Calculated properties

| compound | space group | case | theory | remark | result |
|---|---|---|---|---|---|
| trigonal GeAs4Se7 | P-3m1, No. 164 | - | r2SCAN with spin–orbit coupling | The undoped crystal's own electrons and holes change the coefficient by 10 μV/K or more up to 10¹⁹ per cm³ at 600 K and up to 10²⁰ at 900 K, and the second set's often at heavier doping and lower temperature too. Those values, of which some even have their sign reversed, hang on the gap, and on giving electrons and holes the same relaxation time. r2SCAN usually makes a gap too narrow. HSE06 gives these bands a gap of 0.66 eV | undoped thermopower at 300 K with ∇T along c 911 μV K⁻¹; undoped thermopower at 600 K with ∇T along c 519 μV K⁻¹; undoped thermopower at 900 K with ∇T along c 292 μV K⁻¹ |
| rhombohedral LiSr3OsO6 | R-3c, No. 167 | - | r²SCAN | - | principal EFG component Vzz at the Os site -3.08 ×10²¹ V/m²; (Vxx − Vyy)/Vzz at the Os site 0.00; modulus of the osmium nuclear quadrupole coupling e²Qq/h 64.0 MHz; highest nuclear quadrupole resonance frequency of osmium 32.0 MHz |
| orthorhombic HfZrTiIr | Imm2, No. 44 | 193Ir Mössbauer parameters | r²SCAN | - | ΔEQ(Ir) 3.17 mm/s; principal EFG component Vzz at the Ir site 20.5 ×10²¹ V/m²; (Vxx − Vyy)/Vzz at the Ir site 0.07 |
| monoclinic Fe2Ni3Pt | C2/m, No. 12 | - | r2SCAN with spin–orbit coupling | - | magneto-crystalline anisotropy energy density K_MCA 0.20 MJ/m³; magnetocrystalline energy 0.017 meV per magnetic atom; μ₀H_K 0.35 T; κ (magnetic hardness) 0.35; BH_max limit 293 kJ/m³ |
| tetragonal BiU2O2 | I4/mmm, No. 139 | - | r²SCAN | - | average partial charge on bismuth by Bader partitioning -1.30 e; average partial charge on uranium by Bader partitioning 2.00 e; average partial charge on oxygen by Bader partitioning -1.35 e |
| monoclinic MnInVF6 | C2, No. 5 | - | r2SCAN+U | - | rms displacement of V along the a axis at 298 K 0.120 angstrom; root-mean-square displacement of vanadium atoms along b at 298 K 0.121 angstrom; square root of the c-axis mean-square displacement (MSD) of V at 298 K 0.163 angstrom; rms displacement of F along the a axis at 298 K 0.174 angstrom; root-mean-square displacement of fluorine atoms along b at 298 K 0.169 angstrom; square root of the c-axis mean-square displacement (MSD) of F at 298 K 0.198 angstrom |
| monoclinic ZrO2 | P21/c, No. 14 | Ge–Si complex (GeZr–SiZr) | r²SCAN | some electrons of Ge_Zr–Si_Zr(-4) may be the host's own; a level of Ge_Zr–Si_Zr may be missing | E(2-/4-) - E_VBM 4.51 eV |
| monoclinic Ni2Cu8Au | C2/m, No. 12 | 197Au Mössbauer parameters | r²SCAN | - | ΔEQ(Au) 0.33 mm/s; principal EFG component Vzz at the Au site 2.77 ×10²¹ V/m²; (Vxx − Vyy)/Vzz at the Au site 0.89 |
| orthorhombic Y3Mg2Ir2PtZn | Amm2, No. 38 | - | r²SCAN | - | modulus of the iridium nuclear quadrupole coupling e²Qq/h 353 MHz; highest nuclear quadrupole resonance frequency of iridium 183 MHz; principal EFG component Vzz at the Pt site -12.5 ×10²¹ V/m²; (Vxx − Vyy)/Vzz at the Pt site 0.20 |
| monoclinic La5O2NS4 | C2/m, No. 12 | F-on-O substitution (FO), 4i Wyckoff site with reduced coordinates (0.5, 0, 0.09) | r2SCAN with HSE06 band edges | further charges may be stable | E(1+/0) - E_VBM 2.23 eV |
| Mo5CoRh6 | Immm | - | r2SCAN with spin–orbit coupling | - | magneto-crystalline anisotropy energy density K_MCA 0.14 MJ/m³; magnetocrystalline energy 0.15 meV per magnetic atom |
| tetragonal GeO2 | I-4m2, No. 119 | at T = 600 K | r²SCAN | - | median phonon group velocity (heat-carrying modes, minimum-κ direction) 1.8 km/s |